Calculations on the (010) face of intermetallic TaW (space group Cmmm) (13.9 Å thick film) with DFT-PBE yield a surface energy of 2.73 J m⁻².

Calculations on the (11-20) surface of wurtzite InN (space group P63mc) (7.1 Å film) with PW91 (remark: doubtful: it includes the strain energy of another functional's geometry) yield a surface energy of 1.37 J m⁻².

Calculations on the (001) face of intermetallic Fe2Mn (space group I4/mmm) (15.9 Å thick film) with MEAM (force field) yield a surface energy of 2.30 J m⁻².

With PET-OMat-S+D3(BJ) (machine-learned potential), we obtain for the (010) face of GaAl4AsSb4 (space group P1) (8.7 Å thick film) a surface energy of 0.75 J m⁻².

Calculations on the (100) face of ordered Zr0.5Ti0.5O2 (space group I-4m2) (3.9 Å thick film) with DFT-PBEsol yield a surface energy of 0.67 J m⁻².

With SevenNet-l3i5 (machine-learned potential), we obtain for the (11-20) face of MgScAlO4 (magnesium scandium aluminum oxide) (space group R3m) (8.2 Å thick film) a surface energy of 1.20 J m⁻².

Calculations on the (110) face of ordered Cd0.5Zn0.5Sb2 (space group F222) (6.9 Å thick film) with DFT-PBE yield a surface energy of 0.41 J m⁻².

Calculations on the (11-20) face of MgZn2Te3 (magnesium zinc telluride) (space group P3m1) (8.9 Å thick film) with DFT-PBE yield a surface energy of 0.24 J m⁻².

With DFT-PBEsol, we obtain for the (10-10) face of InAlO3 (indium aluminum oxide) (space group P6_3/mmc) (11.3 Å thick film) a surface energy of 1.09 J m⁻².

With PET-MAD-S 1.6 (machine-learned potential), we obtain for the (001) face of Ag (space group Fm-3m) (12.4 Å thick film) a surface energy of 1.04 J m⁻². As measured, Ag (Fm-3m) has a mean surface energy of 1.14 J/m².

Calculations on the (001) face of AgReO4 (silver rhenium oxide) (space group I4_1/a) (14.5 Å thick film) with DFT-PBE yield a surface energy of 0.16 J m⁻².

Calculations on the (101) face of C16 Al2Cu (3.7 Å thick film) with MACE-MPA-0 (machine-learned potential) yield a surface energy of 1.02 J m⁻².